Calculated properties

non-crystalline In-Zn oxide of metal composition In:Zn = 1:2, Zn atom (bonded to 5 O; to 4 O without the defect; 3.57 Å from the defect) at an O vacancy (charge 0; the missing O was bonded to 1 In and 2 Zn; nearest metals Zn at 1.6 Å, Zn at 1.6 Å, In at 1.9 Å, Zn at 3.3 Å and Zn at 3.4 Å) by LAK on r2SCAN geometries (remark: such values missed their lab check; a learned potential made the glass) => QCC C_Q for Zn-67 -22.4 MHz
Q³ α-cristobalite SiO2(101) surface (4.9 SiOH nm⁻²), band of the O-H stretch of weakly hydrogen-bonded OH bonded to Si (the higher in wavenumber of 2 such; one mode per cell) at the reacting site before the step O-H* + Ir(MeCp)(chd) → O-Ir(chd)* + MeCpH (chd = 1,3-cyclohexadiene), 1.6 nm² surface cell by r2SCAN+rVV10 (remark: such values missed their lab check in r2SCAN+rVV10) => harm. freq. 3773 1/cm, harmonic frequency with H replaced by D 2748 1/cm
fluorinated monoclinic ZrO2(001), with 7.5 bridging F per nm², after replacing 5.6 O per nm² by 2 F each, reaction O(surface) + 2 HF(g) → 2 F(surface) + H2O(g), 1.07 nm² cell by RPBE//r2SCAN+rVV10 (remark: not checked against measurements) => average reaction energy from zero to this coverage -0.89 eV, ΔEr averaged over the coverage interval starting at 3.7 nm⁻² and ending at this coverage -0.32 eV
(CH3)3CNH2 adsorbate on Ru(0001) predosed with 1.3 hfac per square nanometre, 1.59 nm² cell, hfac: hexafluoroacetylacetonate by rev-vdW-DF2 (remark: this method missed its lab check on clean surfaces; the clean surface's cell may differ in width) => change in E_ads with respect to the pristine surface (positive = less strongly bound) -0.63 eV
hydroxylated monoclinic HfO2(-111) with terminal and bridging OH densities of 2.3 and 2.3 nm⁻² respectively, band of the Hf-O stretch of O bonded to Hf and Si (mixed with the antisymmetric Hf-O stretch of O bonded to three Hf and Si; one mode per cell) at the reacting site after the step O-H* + SiCl4 → O-SiCl3* + HCl, 1.3 nm² surface cell by r2SCAN+rVV10 (remark: the product may have lower forms) => average length of the bonds undergoing the stretching vibration 2.052 angstrom, interatomic force constant along the bond axis, from the Cartesian Hessian 10.1 eV/Å², participation of the named motion in the band 68 %
SiGe (F-43m) with Zn on 3.12% of the Ge sites (7.3×10²⁰ cm⁻³), ordered alloy, periodic array of neutral dopants, at the undoped r2SCAN lattice, no spin-orbit coupling by HSE06 on r2SCAN geometries (remark: this method missed its lab check) => calculated dopant-induced band-gap change ΔEg between host-derived band edges -0.218 eV
reaction Hf(NH2)CpCl2* → HfCp(NH)Cl2* + H* on Hf/N-terminated HfN(100) by r2SCAN+rVV10//rev-vdW-DF2 (remark: the same calculation in rev-vdW-DF2 missed its lab check; the barrier may be too low, as DFT didn't follow the whole path) => transition-state energy relative to the adsorbed reactant 1.31 eV
amorphous In2O3, In atom (bonded to 5 O at 2.07 to 2.20 Å), defect-free, quenched sample 5 by r2SCAN with semicore states (remark: such values missed their lab check, which had only other elements; a learned potential made the glass) => ¹¹⁵In nuclear quadrupole coupling constant (C_Q) 205 MHz
oxygen interstitial defect in a-In-Ga-O, In/Ga = 1/5 by DFT-HSE06 (remark: a learned potential made the glass; not checked against measurements, and a related check on crystals missed) => std. dev. of the charge-state transition level ε(0/-2) over sites 0.19 eV
Si vacancy with added 2 H near the interface of SiO2 on the polar faces of 4H-SiC, 0.7 Å inside 4H-SiC from interface 1, SiO2/4H-SiC on the (0001) Si face by DFT-HSE06 (remark: one site in one model; the passivant doesn't stay bonded at the defect; the defect moves or rebonds away from this site; includes a wider rearrangement of the stack; its depth differs with its charge; a broken-symmetry spin state; this method missed its lab check) => +4/0 trap level above the valence band edge of 4H-SiC 0.19 eV
GaN (gallium(III) nitride), defect pair of P substituting for N and Ca substituting for Ga, charge 0, spin 1/2, about C3v symmetry, nucleus: Ga with 4 N at 1.94 to 1.95 Å, 4.48 Å from the atom with the most spin, mean of 6 alike by r2SCAN on HSE06 geometries (remark: the isotropic part lacks core polarization; in a test radical the isotropic part was over 25% off the all-electron value) => Fermi contact term for ⁶⁹Ga -8.97 MHz, dipolar hyperfine coupling T(⁶⁹Ga) (A∥ = A_iso + 2T) 1.23 MHz
Si0.5Ge0.5(100), with OH on each dimer's Si and H on its Ge, on alternate sides of the row, etch step (*Ge)(*GeH)(*Si)Si(OH) + HCl(g) → (*Ge)(*Si)SiCl(OH) + *GeH2 (HCl breaking the Si-Ge dimer bond), at the Si that starts bonded to O at 1.66, Si at 2.36, Ge at 2.40 and Ge at 2.46 Å, whose 2.46 Å bond breaks, 1.22 nm² cell by r2SCAN+rVV10 (remark: one random arrangement of the alloy) => change in outward dipole moment per cell after the reaction step and removal of any gaseous product, relative to the surface before the step -0.08 e Å
Al(C2H5)3 adsorbed on Al-terminated RuAl(100) precovered with 2.5 Me-amd per nm², 1.61 nm² cell, Me-amd: N,N'-dimethylacetamidinate by rev-vdW-DF2 => nearest-neighbor distance from adsorbate Al to surface Al 2.60 angstrom, d(Al_ads–Ru_surf), shortest 2.69 angstrom, d(C_ads–Al_surf), shortest 2.26 angstrom, r_max(Al–C), adsorbate-internal bonds 2.18 angstrom, maximum C-C bond length within the adsorbate 1.54 angstrom
Si(111), with one H on each top Si atom, etch step (*Si)2SiBr2 → the surface without it + SiBr2(g) (SiBr2 leaving; once the site has reacted with 1 HBr), 1.15 nm² cell by r2SCAN+rVV10 (remark: this method missed its lab check on barriers; the saddle may be that of another motion) => reaction barrier 2.68 eV, backward barrier from the surface-bound products 0.20 eV, overall energy barrier (largest increase from any state to a subsequent one, including desorption) 3.07 eV
clean Rh(111), In atom (bonded to 3 Cl, and to 3 Rh of the surface) of intact adsorbed InCl3, adsorbed at an areal density of 1.01/nm² by RPBE ΔSCF on r2SCAN+rVV10 geometries (remark: not checked against measurements; at best metastable, as a reacted form is lower) => work-function-corrected In 3d5/2 binding energy shift vs. In with 3 bonded Cl neighbours in InCl3 vapour (Φ of the adsorbate-free surface added) -4.19 eV
gaseous TeF6, name: tellurium hexafluoride by binary-encounter-Bethe (BEB) theory on Hartree-Fock orbitals with an ωB97M-V threshold (remark: this method missed its lab check; its ionization threshold is unsure) => maximum of the total ionization cross section σ_ion(E) for electron collisions 8.42 Å²
O_i point defect near the interface of a-HfO2 on a-InGaZnO4, 1.1 Å into the amorphous HfO2 from interface 2, bonded to 1 Hf + 1 O + 1 Zn at charge +2, bonded to 3 Hf at charge -2, Fermi level at the VBM of amorphous InGaZnO4, against O2 molecules by DFT-r2SCAN (remark: one site in one model; its depth differs with its charge; not checked against measurements) => E^f (q = +1) 0.83 eV
RuSi (ruthenium monosilicide) [Pm-3m, no. 221], under negative hydrostatic pressure by DFT-r2SCAN => bond distance r_Ru–Si (bond with the largest elongation, mean linear strain 0%) 2.523 angstrom, bond distance r_Ru–Si (bond with the largest elongation, mean linear strain 0.8%) 2.543 angstrom, bond distance r_Ru–Si (bond with the largest elongation, mean linear strain 2%) 2.573 angstrom, bond distance r_Ru–Si (bond with the largest elongation, mean linear strain 4%) 2.624 angstrom
gas-phase VOCl3 + HN(CH3)2 ⟶ VO(N(CH3)2)Cl2 + HCl by transition-state theory with Eckart tunneling on CCSD(T)//ωB97X-D3(BJ) (remark: the same calculation in ωB97M-V missed its lab check on rates; its basis overbinds saddles with such heavy atoms, so the barrier is probably too low) => base-10 logarithm of the limiting high-pressure rate constant k∞ in cm³ molecule⁻¹ s⁻¹ at 100 °C -19.1, base-10 logarithm of the limiting high-pressure rate constant k∞ in cm³ molecule⁻¹ s⁻¹ at 200 °C -18.1, base-10 logarithm of the limiting high-pressure rate constant k∞ in cm³ molecule⁻¹ s⁻¹ at 300 °C -17.4, base-10 logarithm of the limiting high-pressure rate constant k∞ in cm³ molecule⁻¹ s⁻¹ at 400 °C -16.9
wurtzite AlN alloyed with Ca and Ti at 8.33% and 8.33% of the cation sites, respectively, (0001) film, +1% biaxial strain, Al40Ca4Ti4N48 SQS cell, homogeneous polarization switching via the h-BN-like structure by r2SCAN+rVV10 (remark: this method missed its lab check; real films switch at far lower fields) => Ec,int from the path's maximum slope, forward direction 28.2 MV/cm, intrinsic coercive field from the maximum slope of the switching path, backward 27.1 MV/cm
1T-hafnium disulphide [P-3m1, no. 164], interstitial Pt by DD-RSH-CAM (remark: a lower state may be missing; not converged with the cell's size; spin-orbit coupling matters here, and is left out; less sure for a partly filled d or f shell; a charge may not be stable; this method missed its lab check) => transition level ε(+4/+3) measured from the VBM 0.23 eV, transition level ε(+4/+3) measured down from the CBM 1.83 eV
V_Ga near the interface of SiO2 on polar GaN surfaces, depth 6.0 Å in GaN, interface 1 = Ga-polar (0001) GaN meeting SiO2, 4 N nearest neighbours by DFT-HSE06 (remark: one site in one model; the defect moves or rebonds away from this site; this method missed its lab check) => defect effective U parameter centered on charge state +1 -0.03 eV, defect effective U parameter centered on charge state 0 0.37 eV
isolated Pt atom adsorbed at the B-type ledge of Au(111) (triangular microfacet geometry) by RPBE (remark: the same calculation in r2SCAN+rVV10 missed its lab check on barriers; the adatom is metastable, as it's lower once it enters or rearranges the surface) => energy barrier for adatom hops across the upper terrace 0.132 eV, diffusion barrier for hopping along the lower step edge 0.507 eV, energy barrier for an adatom at the upper step edge to hop down to the lower terrace 0.649 eV, Ehrlich–Schwoebel barrier for hopping (step-descent saddle energy minus terrace saddle energy) 0.299 eV, downhill exchange barrier at the step, from the upper edge 0.195 eV, additional step-edge barrier for exchange descent, taken as descent saddle energy minus terrace saddle energy -0.155 eV
α-aluminium oxide [R-3c, no. 167], Cr substituting for Al, charge +1, spin 1, about C1 symmetry, nucleus: O with 1 Cr at 1.84 Å and 3 Al at 1.89 to 2.04 Å, 1.84 Å from the atom with the most spin by DD-PBE0 on HSE06 geometries => Fermi contact hyperfine coupling a_iso of ¹⁷O 3.30 MHz, axial component of the ¹⁷O hyperfine tensor, (A∥ − A_iso)/2 -3.31 MHz, eQV_zz/h at the ¹⁷O nucleus -2.89 MHz, spin density integrated over the atom's Voronoi cell 0.003 electrons